First-principles data

We ran r2SCAN on MgMn2SeTe2 (Immm, #71) (remark: not the ground state) and found that its formation enthalpy is -0.77 eV atom⁻¹.
We ran PBEsol on CsRbOsO4 (I-4) and found that its formation enthalpy is -1.37 eV atom⁻¹.
We ran PET-OMAD-S (machine-learned potential) on CdGePAs (P1) and found that its formation enthalpy is -0.07 eV atom⁻¹.
We ran r2SCAN on H4PbNCl3 (R3) (remark: doubtful: it includes the strain energy of another functional's geometry) and found that its formation enthalpy is -0.89 eV atom⁻¹.
We ran r2SCAN+rVV10 on CrTiH5 (Immm, #71) (remark: doubtful: it includes the strain energy of another functional's geometry) and found that its formation enthalpy is 0.06 eV atom⁻¹.
When Ni2PdAgIn2 (Amm2, #38) is calculated with PBEsol, the formation enthalpy is -0.06 eV atom⁻¹.
We ran WC on PbSnZnSe3 (I4mm, #107) and found that its formation enthalpy is -0.45 eV atom⁻¹.
We ran HSE06 on Fe2Pt3Mn2 (C2/m) (remark: not the ground state) and found that its formation enthalpy is -0.51 eV atom⁻¹.